Computed values

TlHoSe2 (R-3m) was studied in HSE, where its 900 K conductivity-to-relaxation-time ratio (undoped) equals 0.00030 ×10¹⁸ per Ω m s. Sn2Sb2Te5 (P-3m1) was studied in HSE06+SOC, where its 900 K conductivity-to-relaxation-time ratio (undoped) equals 2.5 ×10¹⁸ per Ω m s. Within r2SCAN+SOC, Ba2Cu2O5 (Pna2_1) (remark: The undoped crystal's own electrons and holes change the coefficient by 10 μV/K or more up to 10¹⁹ per cm³ at 900 K, and the second set's often at heavier doping and lower temperature too. Those values, of which some even have their sign reversed, hang on the gap, and on giving electrons and holes the same relaxation time. r2SCAN usually makes a gap too narrow; The holes are so heavy that they may hop rather than move in bands, which the calculation assumes) is found to have an intrinsic a-axis conductivity per unit relaxation time (σ_a/τ) at T = 600 K of 7.4e-05 ×10¹⁸ per Ω m s and an intrinsic σ/τ along b at 600 K of 1.9e-05 ×10¹⁸ per Ω m s. Within r2SCAN+SOC, Ca2Ga2Se2S3 (P-3m1) is found to have an intrinsic a-axis conductivity per unit relaxation time (σ_a/τ) at T = 600 K of 2.5e-05 ×10¹⁸ per Ω m s and a σ_cc/τ at zero doping and T = 600 K of 3.7e-06 ×10¹⁸ per Ω m s. La4As2O4S5 (P1) was studied in r2SCAN+SOC, where its 900 K conductivity-to-relaxation-time ratio (undoped) equals 3e-05 ×10¹⁸ per Ω m s. Hg4ZnTe5 (R3m) was studied in r2SCAN+SOC (remark: The undoped crystal's own electrons and holes change the coefficient by 10 μV/K or more up to 10¹⁹ per cm³ at 300 K, up to 10¹⁹ at 600 K and up to 10²⁰ at 900 K, and the second set's often at heavier doping and lower temperature too. Those values, of which some even have their sign reversed, hang on the overlap, and on giving electrons and holes the same relaxation time. r2SCAN can close a real gap), where its σ_cc/τ at zero doping and T = 300 K equals 0.33 ×10¹⁸ per Ω m s, its σ_cc/τ at zero doping and T = 600 K equals 1.0 ×10¹⁸ per Ω m s and its σ_cc/τ at zero doping and T = 900 K equals 1.9 ×10¹⁸ per Ω m s. MgNb2O4 (Pbcm) was studied in HSE06+SOC, where its intrinsic a-axis conductivity per unit relaxation time (σ_a/τ) at T = 900 K equals 3e-05 ×10¹⁸ per Ω m s, its intrinsic σ/τ along b at 900 K equals 3e-05 ×10¹⁸ per Ω m s and its σ_cc/τ at zero doping and T = 900 K equals 3.1e-05 ×10¹⁸ per Ω m s. Ge3As2P (C2/m) was studied in r2SCAN+SOC (remark: The undoped crystal's own electrons and holes change the coefficient by 10 μV/K or more up to 10¹⁸ per cm³ at 600 K and up to 10¹⁹ at 900 K, and the second set's often at heavier doping and lower temperature too. Those values hang on the gap, and on giving electrons and holes the same relaxation time. r2SCAN usually makes a gap too narrow. HSE06 gives these bands a gap of 0.98 eV), where its relaxation-time-normalized electrical conductivity of the undoped crystal along its most conductive axis at 300 K equals 9.5e-06 ×10¹⁸ per Ω m s and its undoped electrical conductivity over relaxation time along the second principal axis at 300 K equals 4.7e-06 ×10¹⁸ per Ω m s.